DFT results

Task: estimate the rev-vdW-DF2 result for Ru(acac)3* + O* → Ru(CH3C(O)CHC(CH2)O)(acac)2* + OH* on Ru(0001) (acac: acetylacetonate) (remark: this method missed its lab check; an adsorbed state has a lower form, perhaps behind a barrier; the barrier may be too low, as DFT didn't follow the whole path).
Answer: activation barrier with respect to the separately adsorbed reactants 1.12 eV

Q: What does rev-vdW-DF2 give for the surface reaction MoF5(ads) + Al(ads) → MoF4(ads) + AlF(ads) on Mo(110) (remark: this method missed its lab check; only an estimate, as no saddle converged)?
A: The activation barrier with respect to the separately adsorbed reactants is 0.35 eV.

Task: estimate the r2SCAN+rVV10//rev-vdW-DF2 result for the conversion of adsorbed AlH3F and adsorbed TaF4 into adsorbed TaHF4 and adsorbed AlH2F on Al-terminated Al3Ta(110) (remark: the same calculation in rev-vdW-DF2 missed its lab check; the saddle is mainly another motion than the bond's breaking).
Answer: activation barrier with respect to the separately adsorbed reactants 0.32 eV

Q: What does RPBE//rev-vdW-DF2 give for the reaction MoF* + H* → Mo* + HF* on Si-terminated hexagonal MoSi2(10-11) (remark: the saddle is only one stage's, and another may be higher; DFT didn't follow the whole path)?
A: The activation barrier with respect to the separately adsorbed reactants is 1.98 eV.

Task: estimate the optB88-vdW//rev-vdW-DF2 result for the reaction Ir(EtCp)* + H* → Ir* + EtCpH* on Si-terminated IrSi(011) (axes b < a < c) (EtCpH: 1-ethylcyclopentadiene) (remark: the same calculation in rev-vdW-DF2 missed its lab check; the saddle is only one stage's, and another may be higher; a much lower path may exist; DFT didn't follow the whole path).
Answer: activation barrier with respect to the separately adsorbed reactants 2.40 eV

Task: estimate the RPBE//rev-vdW-DF2 result for the surface reaction CH3CO(ads) + O(ads) → CH2CO(ads) + OH(ads) on W(110).
Answer: activation barrier with respect to the separately adsorbed reactants 1.60 eV

Q: What does RPBE//rev-vdW-DF2 give for the reaction H2O* + O* → 2 OH* on Si-terminated MnP-type RhSi(011) (axes b < a < c) (remark: the barrier may be too low, as DFT didn't follow the whole path; a lower minimum lies just before the saddle; the top lies below the separated reactants or products)?
A: The activation barrier with respect to the separately adsorbed reactants is -0.05 eV.

Q: What does r2SCAN+rVV10//rev-vdW-DF2 give for the reaction of adsorbed Al(C2H5) with adsorbed H to give adsorbed Al and adsorbed C2H6 on the Al/Sc-terminated (111) surface of Al3Sc (remark: the same calculation in rev-vdW-DF2 missed its lab check)?
A: The activation barrier with respect to the separately adsorbed reactants is 1.96 eV.

Task: estimate the rev-vdW-DF2 result for the reaction Rh(cod)(Cp)* + O* → Rh(cod)* + cyclo[CH(O)CHCHCHCH]* on Rh(111) (cod: 1,5-cyclooctadiene) (remark: this method missed its lab check; only an estimate, as no saddle converged).
Answer: activation barrier with respect to the separately adsorbed reactants 1.01 eV

Task: estimate the rev-vdW-DF2 result for the reaction Ti(N(CH3)2)2Cl* + AlH3Cl* → TiH(N(CH3)2)2Cl* + AlH2Cl* on Al-terminated Al3Ti(110) (remark: this method missed its lab check).
Answer: activation barrier with respect to the separately adsorbed reactants 0.41 eV

Task: estimate the RPBE//rev-vdW-DF2 result for conversion of surface-bound cyclo[C(CH2)CHCHCHCH] to cyclo[C(CH2)CCHCHCH] by O adatoms, with OH* as co-product, on Pt(111).
Answer: activation barrier with respect to the separately adsorbed reactants 1.50 eV

Task: estimate the RPBE//rev-vdW-DF2 result for the step in which adsorbed AlH(CH3)2Cl and adsorbed RhCl2 react to give adsorbed AlH(CH3)Cl and adsorbed Rh(CH3)Cl2 on Al/Rh-terminated RhAl(110) (remark: a bond is so stretched that an adsorbate may be little more than its pieces; the barrier may be far too high, as the path may not begin at the reactant's lowest pose).
Answer: activation barrier with respect to the separately adsorbed reactants 1.29 eV

Task: estimate the r2SCAN+rVV10//rev-vdW-DF2 result for the reaction H2* + F* → HF* + H* on Ru/Si-terminated CsCl-type RuSi(110) (remark: the same calculation in rev-vdW-DF2 missed its lab check).
Answer: activation barrier with respect to the separately adsorbed reactants 0.98 eV

Q: What does optB88-vdW//rev-vdW-DF2 give for the surface reaction MoCl5(ads) + H(ads) → MoCl4(ads) + HCl(ads) on Mo/N-terminated β-Mo2N(001) (remark: the same calculation in rev-vdW-DF2 missed its lab check; only an estimate, as no saddle converged; further bonds break past the saddle)?
A: The activation barrier with respect to the separately adsorbed reactants is 1.66 eV.

Q: What does r2SCAN+rVV10//rev-vdW-DF2 give for the reaction MoO2Cl2* + Si* → MoO2Cl* + SiCl* on Si-terminated Mo3Si(110) (remark: the same calculation in rev-vdW-DF2 missed its lab check; the barrier may be too low, as DFT didn't follow the whole path)?
A: The activation barrier with respect to the separately adsorbed reactants is 0.79 eV.

Q: What does RPBE//rev-vdW-DF2 give for the reaction TiCl4* + SiH3* → TiCl3* + SiH3Cl* on Si-terminated C49-TiSi2(021) (axes a < c < b) (remark: a lower minimum lies just before the saddle; DFT didn't follow the whole path)?
A: The activation barrier with respect to the separately adsorbed reactants is 1.37 eV.